Simulation summary

transition-state theory on optB88-vdW//r2SCAN+rVV10 predicts that the reaction Ru(chd)(CO)3 → Ru(chd)(CO)2* + CO* (Ru(chd)(CO)3 = tricarbonyl(1,3-cyclohexadiene)ruthenium) at a full inhibitor layer of butanethiol (bound by BuSH → C4H9S* + ½ H2; 5.6 per nm²), less one molecule per cell, on clean TiN(100) (lateral cell area 1.78 nm², under 10 Pa of gas) (remark: not checked against measurements; an upper limit; from a constrained structure, not a true saddle; the inhibitors move aside, over an unknown barrier; the reference layer relaxed to a lower form; the true top may be higher; with estimated vibrations) has a Arrhenius activation energy of the reaction from the adsorbed state (250 °C) of 2.53 eV, a log10 of the rate constant of the reaction from the adsorbed state in s⁻¹ (250 °C) of -13.0 and a log10 of the reaction probability per collision (250 °C) of -25.3.

transition-state theory on optB88-vdW//r2SCAN+rVV10 gives the reaction [C2H3O2]* + WCl5 → Cl* + [C2H3O2]WCl4 at a full inhibitor layer of acetic acid (bound by AcOH + NH2* → C2H3O2* + NH3; 4.3 per nm²) on amorphous Si3N4 film surface with NH2 and NH site densities of 4.3 and 4.3 nm⁻², respectively (lateral cell area 1.16 nm², under 10 Pa of gas) (remark: not checked against measurements; its edge-sharing tetrahedra may be unusually reactive; one patch of a glass that a learned potential made; the slab has a lower form; with estimated vibrations) a Arrhenius activation energy of the reaction from the adsorbed state (400 °C) of 1.24 eV, a log10 of the rate constant of the reaction from the adsorbed state in s⁻¹ (400 °C) of 4.0 and a log10 of the reaction probability per collision (400 °C) of -6.2.

transition-state theory on HSE06-D3(BJ)//r2SCAN+rVV10 gives the reaction Hf(NEtMe)4 → HfC12H32N4(H)* (in which the surface's O-H bond parts, with what it took from the surface in brackets; Hf(NEtMe)4 = tetrakis(ethylmethylamido)hafnium) at a full inhibitor layer of butylphosphonic acid (bound by BuPO3H2 + OH* → PC4H10O3* + H2O; 3.3 per nm²), less one molecule per cell, on a-HfO2 with a surface OH coverage of 6.7 per nm² (lateral cell area 1.19 nm², under 10 Pa of gas) (remark: not checked against measurements; from a constrained structure, not a true saddle; one patch of a glass that a learned potential made; with estimated vibrations) a Arrhenius activation energy of the reaction from the adsorbed state (250 °C) of 0.12 eV, a log10 of the rate constant of the reaction from the adsorbed state in s⁻¹ (250 °C) of 8.2, a log10 of the reverse rate constant in s⁻¹ (250 °C) of 7.6 and a log10 of the forward rate per site in s⁻¹, ignoring the reverse reaction (250 °C) of 4.0.

transition-state theory on optB88-vdW//r2SCAN+rVV10 predicts that the reaction O-H* + Ru(dmpd)2 → O-Ru(dmpd)* + Hdmpd (Ru(dmpd)2 = bis(2,4-dimethylpentadienyl)ruthenium) at a full inhibitor layer of (dimethylamino)trimethylsilane (bound by SiMe3(NMe2) + H* → SiC3H9* + C2H7N; 2.8 per nm²) on a-SiO2 with a surface OH coverage of 4.1 per nm² (lateral cell area 1.45 nm², under 10 Pa of gas) (remark: not checked against measurements; from a constrained structure, not a true saddle; one patch of a glass that a learned potential made; the slab has a lower form; with estimated vibrations) has a Arrhenius activation energy of the reaction from the adsorbed state (250 °C) of 3.22 eV, a log10 of the rate constant of the reaction from the adsorbed state in s⁻¹ (250 °C) of -17.5 and a log10 of the reaction probability per collision (250 °C) of -29.4.

transition-state theory on optB88-vdW//r2SCAN+rVV10 gives the reaction [C6H5N]H* + Hf(OiPr)4 → [C6H5N]Hf(OiPr)3* + iPrOH (Hf(OiPr)4 = tetraisopropoxohafnium) at a full inhibitor layer of aniline (bound by aniline → C6H6N* + ½ H2; 2.0 per nm²) on W (110), bare (lateral cell area 1.48 nm², under 10 Pa of gas) (remark: not checked against measurements; with estimated vibrations) a Arrhenius activation energy of the reaction from the adsorbed state (250 °C) of 0.72 eV, a log10 of the rate constant of the reaction from the adsorbed state in s⁻¹ (250 °C) of 6.1, a log10 of the reverse rate constant in s⁻¹ (250 °C) of 11.7 and a log10 of the reaction probability per collision (250 °C) of 0.0.

transition-state theory on optB88-vdW//r2SCAN+rVV10 predicts that the reaction RuCpEt(CO)2 → Ru(C5H5)Et(CO)* + CO* (RuCpEt(CO)2 = dicarbonyl(cyclopentadienyl)(ethyl)ruthenium) at a full inhibitor layer of bis(dimethylamino)dimethylsilane (bound by SiMe2(NMe2)2 → SiC6H17N2* + ½ H2; 1.9 per nm²), less one molecule per cell, on Ru (0001), bare (lateral cell area 1.57 nm², under 10 Pa of gas) (remark: not checked against measurements; an unconfirmed saddle; with estimated vibrations) has a Arrhenius activation energy of the reaction from the adsorbed state (250 °C) of 0.08 eV, a log10 of the rate constant of the reaction from the adsorbed state in s⁻¹ (250 °C) of 12.3, a log10 of the reverse rate constant in s⁻¹ (250 °C) of 5.1 and a log10 of the reaction probability per collision (250 °C) of 0.0.

transition-state theory on r2SCAN+rVV10 predicts that the reaction CH3O3S* + H2O → MeSO3H + OH* at a full inhibitor layer of methanesulfonic acid (bound by MeSO3H → CH3SO3* + ½ H2; 5.4 per nm²) on Cu (111), bare (lateral cell area 1.48 nm², under 10 Pa of gas) (remark: this method missed its lab check on layers' densities and losses; includes a rearrangement of the surface; other bonds change too) has a Arrhenius activation energy of the reaction from the adsorbed state (250 °C) of 0.73 eV, a log10 of the prefactor of the reaction from the adsorbed state in s⁻¹ (250 °C) of 13.1 and a log10 of the rate constant of the reaction from the adsorbed state in s⁻¹ (250 °C) of 6.2.

transition-state theory on HSE06-D3(BJ)//r2SCAN+rVV10 gives the reaction O-H* + Ru(cymene)(chd) → O-Ru(cymene)(chd·H)* (Ru(cymene)(chd) = (1,3-cyclohexadiene)(p-cymene)ruthenium) on amorphous Al2O3 with 7.2 OH per nm² (1.11 nm² cell, gas at 10 Pa) (remark: r2SCAN+rVV10 missed its lab check on sticking probabilities; a lower path may exist; crowded by its periodic images; includes a surface proton's move; one patch of a glass that a learned potential made; the saddle may be that of another motion; the slab has a lower form) a Arrhenius activation energy of the reaction from the adsorbed state (250 °C) of 1.11 eV, a log10 of the rate constant of the reaction from the adsorbed state in s⁻¹ (250 °C) of 0.8 and a log10 of the forward rate per site in s⁻¹, ignoring the reverse reaction (250 °C) of -1.1.